Simulation summary

Calculations on Zn at the Σ7 (321)[-111] symmetric tilt grain boundary in fcc Cu (one solute atom per 0.96 nm²) with r2SCAN meta-GGA (remark: this method missed its lab check) yield a segregation energy from a substitutional site in bulk Cu (negative if bound) (most stable site) of -0.13 eV.